First-principles data

Formula	Space group	Case	Theory	Remark	Result
non-crystalline In-Ga oxide of metal composition In:Ga = 2:1	-	Ga atom (bonded to 4 O; 3.10 Å from the defect) at an O vacancy with one H 4.1 Å away (charge -1; as H on metal; the missing O was bonded to 1 In and 2 Ga; the metals nearest to the vacant site are In at 1.6 Å, In at 1.6 Å, In at 2.9 Å, In at 3.2 Å and Ga at 3.5 Å)	r2SCAN meta-GGA	such values missed their lab check; a learned potential made the glass; metals trap two of the electrons, and in HSE06 such forms are almost never as stable as charge +1	⁷¹Ga quadrupolar coupling constant C_Q 15.7 MHz; electric-field-gradient (EFG) asymmetry η 0.36
dissociation of adsorbed N2H4 into 2 adsorbed NH2 on Mo(110) with 1.8 preadsorbed CH2CHCHCH2 per nm²	-	1.12 nm² cell	harmonic transition-state theory on optB88-vdW//rev-vdW-DF2	the same calculation in rev-vdW-DF2 missed its lab check on clean surfaces' barriers; the layer has a lower arrangement that the search missed; any barrier to entering the layer is left out	log10(sr) at 300 °C, with sr the reactive sticking coefficient without blocking by the layer 0.0
cubic Y2O3	Ia-3	Ca on Y's site next to Hf on Y's site, charge +1, spin 1/2, on the Y site with 6 O at a mean 2.28 Å and the Y site with 6 O at a mean 2.28 Å, about C1 symmetry, nucleus: Ca with 6 O at 2.34 to 2.51 Å, part of the defect, 2.51 Å from the atom with the most spin	r2SCAN on HSE06 geometries	-	⁴³Ca quadrupolar coupling constant CQ -4.92 MHz; spin-up minus spin-down electron count in the atom's Voronoi cell -0.002 electrons
4H-SiC	-	As_Si–V_Si, on the hexagonal site of Si and the quasi-cubic site of Si, net spin 3 μB at charge 0 and 2 μB at charge -1, in a metastable form at charge -1	r2SCAN + one-dimensional multiphonon theory with HSE06 coupling	the same atoms are lower as another defect; the spin is unsure; from an extrapolated curve; other routes probably dominate; such values missed their lab check badly, and real capture can be far faster	direct multiphonon electron capture cross-section at room temperature, charge state 0 2.6e-20 cm²
hydroxylated α-cristobalite SiO2(101) (single silanols, 4.9 OH/nm²)	-	reaction Ta-O-H* + GaMe3 → Ta-O-GaMe2* + CH4 (next cycle's ligand exchange; following O-H* + TaCl5 → O-TaCl4* + HCl and then O-TaCl4* + H2O → O-TaCl3(OH)* + HCl and then O-TaCl3(OH)* + H2O → O-TaCl2(OH)2* + HCl and then O-TaCl2(OH)2* + H2O → O-TaCl(OH)3* + HCl and then O-TaCl(OH)3* + H2O → O-Ta(OH)4* + HCl; the grafted Ta is bonded to one O and one OH of the surface), 1.63 nm² cell	rev-vdW-DF2//r2SCAN+rVV10	r2SCAN+rVV10 missed its lab check on barriers; other bonds change too	activation energy from the adsorbed state 0.68 eV; energy of the activated complex with the isolated reactants taken as zero -0.18 eV; reverse activation energy relative to the adsorbed products 1.61 eV
Sr-substituted polar orthorhombic Hf0.5Zr0.5O2 with Sr on 3.12% of cation sites and 1.56% of the O sites vacant to compensate it	-	(001) film at +2% biaxial strain, one quasi-random Zr16Hf15SrO63 cell, uniform polarization reversal with the polar and spacer layers swapping roles	DFT (PBEsol)	not checked against measurements	ferroelectric switching energy barrier 16.7 meV per formula unit; E_reversed − E_initial (dopants fixed in place) 11.7 meV per formula unit; spontaneous polarization Ps (half the switched charge along c) 42.6 μC/cm2
HF2⁻ attack on a Zr(OH)3-OZr(OH)3 cluster representing ZrO2 with Zr–O bond rupture in aqueous medium	-	4 further explicit waters, etchant at 1 mol/L, a path on which the metal first binds the new group	ωB97M-V/SMD//B3LYP-D4	this method missed its lab check; includes the metal's uptake of water; the metal may hold too few waters; forms with a further bridge, which can be much lower, were left out	reactant-complex free energy at 25 °C, referenced to the free reactants -91.6 kJ mol⁻¹; Gibbs free energy of the first transition state (Zr-F bond formation) relative to the separated reactants at 25 °C -66.9 kJ mol⁻¹; G_rel of the 1st intermediate (intact bond, new metal-bound group other than H2O, T = 25 °C, referenced to separated reactants) -126.8 kJ mol⁻¹; free-energy barrier height of TS2 vs. free reactants (Zr–F made, Zr–O broken), 25 °C -98.8 kJ mol⁻¹; Gibbs free energy of the second intermediate (bond intact, new non-water ligand on the metal) relative to the separated reactants at 25 °C -159.1 kJ mol⁻¹; Gibbs energy of the third transition state relative to the separated reactants (Zr-O forms and Zr-O breaks, 25 °C) -101.5 kJ/mol
gas-phase dissociative electron attachment e⁻ + InMe2(SiCl3) → InMe2 + SiCl3⁻	-	-	CCSD(T)//ωB97X-D3(BJ)	not checked against measurements	thermochemical threshold Eth(0 K) -0.07 eV
clean InN(000-1) with a 2×2 In-adatom reconstruction	-	reaction C3H8(g) → CH(CH3)2* + H* (dissociative adsorption; CH(CH3)2 goes to the In adatom and H to the N rest atom) at an adatom and the nearest rest atom (bare In and bare N), 1.30 nm² cell	rev-vdW-DF2//r2SCAN+rVV10	not checked against measurements	adsorption energy before reaction (negative if bound) -0.32 eV; reaction energy relative to the separated reactants -2.04 eV
V	#229	mode I cleavage on (110), cut between atomic planes 2.11 Å apart	r2SCAN+rVV10 on r2SCAN geometries	not checked against measurements; r2SCAN probably overstates the clean faces' magnetism	relaxed work of separation W_sep in the 1×1 surface cell (both surfaces combined) 5.80 J m⁻²; rigid W_sep (both faces together, unrelaxed) 5.92 J m⁻²; critical stress σc for rigid cleavage, estimated at the r²SCAN peak-stress opening 32.3 GPa
Zr	P63/mmc	Cr migration by the vacancy mechanism, on Zr's site, paired with a vacancy of Zr	optB86b-vdW on r2SCAN geometries	not checked against measurements	migration energy in the (001) plane 0.76 eV; upper bound on the migration barrier for three-dimensional diffusion 0.76 eV; peak energy of the highest impurity–vacancy exchange step, measured from the most strongly bound impurity–vacancy pair 0.76 eV; impurity–vacancy binding energy (positive if attractive) 0.00 eV
interstitially incorporated Be in amorphous Ta40W35Si25	-	relaxed from the largest voids, mean over sites	RPBE on r2SCAN geometries	not checked against measurements; a learned potential made the glass; the glass settled further at some sites	heat of solution relative to bulk Be -0.10 eV
bare W(110)	-	surface W atom (bonded to 10 W, and to S of the adsorbate; level with the adsorbate-free surface's top heavy atom; one of 2 alike) beside intact adsorbed BuSH, coverage 0.88 per nm²	PBEsol ΔSCF on r2SCAN+rVV10 geometries	its lab check passed, but had no case like this; at best metastable, as a reacted form is lower	W 4f7/2 core-level binding energy relative to EF (calibrated against one experimental peak) 31.18 eV; XPS chemical shift of W 4f7/2 from the substrate component -0.21 eV
h-BN	P63/mmc	Al on B's site next to B on N's site, at the measured lattice, charge -1, spin 1/2, about Cs symmetry, nucleus: N with 3 B at 1.46 to 1.59 Å and 1 Al at 2.05 Å, 2.86 Å from the atom with the most spin	PBEsol on HSE06 geometries	-	¹⁴N Fermi contact hyperfine constant 2.47 MHz; axial part b of the ¹⁴N hyperfine interaction (A∥ = a_iso + 2b) 0.37 MHz; quadrupolar coupling constant CQ for nitrogen-14 -0.42 MHz; spin-up minus spin-down electron count in the atom's Voronoi cell 0.005 electrons
gaseous SbCl2(NHtBu)	-	name: (tert-butylamido)dichloroantimony	B2GP-PLYP-D3(BJ)//ωB97X-D3(BJ)	not checked against measurements; the ion is at best metastable	adiabatic ionization potential 8.38 eV
zinc-blende CdTe	F-43m	Ag on Cd's site next to interstitial H, charge 0, atom: Te with 1 Ag at 2.72 Å and 3 Cd at 2.81 to 2.82 Å, 2.7 Å from the defect	PBEsol ΔSCF on r2SCAN geometries	such values missed their lab check, which had only other elements	Te 3d core-level shift relative to the perfect crystal -0.12 eV
non-crystalline In-Ga oxide of metal composition In:Ga = 1:5	-	O atom (bonded to 1 In and 3 Ga; to 1 In and 2 Ga without the defect; 3.19 Å from the defect) at interstitial H (charge -1; as a hydroxyl; nearest metals Ga at 2.4 Å, Ga at 2.7 Å, In at 2.7 Å, Ga at 2.8 Å and In at 3.2 Å)	r2SCAN meta-GGA	not checked against measurements; a learned potential made the glass; it may ionize in a larger cell; metals trap two of the electrons, and in HSE06 such forms are almost never as stable as charge +1; without the cell's charged background, about 0.2 eV higher per unit of positive charge; with the core hole its sign may differ	initial-state O 1s core-level binding energy shift relative to the O average in the defect-free film -0.19 eV; O 1s binding energy shift in the initial-state approximation, relative to the same atom without the defect -0.50 eV
amorphous In-Zn oxide (In:Zn = 2:1)	-	O atom (neighbours In at 2.08 Å (which has 5 O), In at 2.23 Å (6 O), In at 2.24 Å (5 O), In at 2.28 Å (6 O)), defect-free, quenched sample 3, 1 eV broadening, energy scale calibrated to ZnO's measured peak	LAK with a full core hole on r2SCAN geometries	not checked against measurements; a learned potential made the glass	O K-edge absorption cross section at the 1st of 4 peaks 1.23 Mb; σ_peak (O K-edge, 2nd of 4 peaks) 0.48 Mb; O K-edge XAS peak height (absolute cross section, 3rd of 4 peaks) 0.78 Mb; O K-edge XAS peak cross-section (peak 4 of 4) 0.40 Mb
Si(100)-(2×1) surface with every surface dimer terminated by one Cl per atom	-	etch step Cl(g) → Cl (on its neighbour Si), with the surface's C-Si (the named bond) parted (the first reaction of Cl• near the C-Si dimer bond of (*Si)2(*SiCl)CCl; C in place of the reacting Si atom), 1.18 nm² cell	rev-vdW-DF2//r2SCAN+rVV10	not checked against measurements; its electronic state is in doubt; without the halogen atom's spin-orbit coupling	reaction energy from the separated reactants to the product -2.22 eV
zinc-blende Si0.5Ge0.5	-	Au_Si, an ordered alloy, charge 0, spin 1/2, about Cs symmetry, nucleus: Si with 4 Ge at 2.39 to 2.40 Å, 4.64 Å from the atom with the most spin, mean of 2 alike	r2SCAN on HSE06 geometries	not the lowest state that a search found; the ground state is unsure; sensitive to the k-mesh; rough, as it's sensitive to the k-mesh; the isotropic part lacks core polarization	isotropic part of the ²⁹Si hyperfine tensor -17.0 MHz; anisotropic part b of the silicon-29 hyperfine interaction (where A∥ = a + 2b) -3.10 MHz
VN	#187	vacancy-assisted Ga migration, on V's site, paired with a vacancy of V	optB86b-vdW on r2SCAN geometries	not checked against measurements; a structure wasn't relaxed in its final electronic state; activation energies built on it missed their lab check	migration energy in the (001) plane 2.64 eV; upper bound on the migration barrier for three-dimensional diffusion 3.01 eV; peak energy of the highest impurity–vacancy exchange step, measured from the most strongly bound impurity–vacancy pair 0.94 eV
GaN(10-10), with one NH2 on each top Ga and one H on each top N	-	reaction N-GaCl2* + NH3 → N-GaCl(NH2)* + HCl (co-reactant's ligand exchange; following N-H* + GaCl3 → N-GaCl2* + HCl; the grafted Ga is bonded to one N and one NH2 of the surface), 0.99 nm² cell	HSE06-D3(BJ)//r2SCAN+rVV10	-	computed gap between the highest occupied and lowest unoccupied levels of the unreacted thin slab (surface states included) 3.58 eV; vacuum-aligned highest occupied eigenvalue of the initial slab -6.44 eV; slab ε_LUMO referenced to the vacuum level (before reaction) -2.86 eV; computed thin-slab band gap including surface states after the reaction and removal of any gaseous product 3.57 eV; highest occupied level of the slab relative to the vacuum level after the reaction and removal of any gaseous product -5.98 eV; lowest unoccupied eigenvalue of the final-state slab (E_vac = 0, any gas-phase product removed) -2.41 eV
cubic InP	#216	Ag_In, in its lowest form at each charge	HSE06 hybrid DFT	-	defect relaxation volume for q = 0 -4.6 Å³; rate of change of formation energy with (001) in-plane biaxial tensile strain at charge 0 18 meV/%; rate of change of the formation energy with uniaxial-stress tensile strain along [110], q = 0, lowest value over orientations -12 meV/%; strain sensitivity of the defect formation energy under [110] uniaxial tensile stress, signed maximum over orientations (q = 0) 30 meV/%
bare m-ZrO2(-111) surface	-	O atom (bonded to O and 2 Zr of the surface) of adsorbed atomic O, coverage 0.75 per nm²	PBEsol ΔSCF on r2SCAN+rVV10 geometries	not checked against measurements; less sure, as electrons probably drifted into a level that the hole pulls down	O 1s CLS relative to O coordinated to 2 H in an isolated H2O molecule -2.31 eV